Calculated properties

Crystal & Case & Theory & Remark & Ground-state Bader charge of Mo [e] & Bader atomic charge q(Mo) in the core-hole final state, hole charge counted [e] & Spread of initial-state Mo 3d5/2 binding-energy shifts over like sites (maximum minus minimum) [eV] \\
\hline
clean Mo(110) & surface Mo atom (bonded to 10 Mo, and to C and O of the adsorbate; 0.1 Å above the adsorbate-free surface's top heavy atom; one of 3 alike) beside the adsorbed product of the step Co(C5H5)(CO)* → Co(C5H5)* + CO* (earlier: CoCp(CO)2 dissociates at its bond to CO), areal coverage of 0.89 per square nanometer & r2SCAN on r2SCAN+rVV10 geometries & the product may have lower forms & 0.22 & -0.21 & 0.10 \\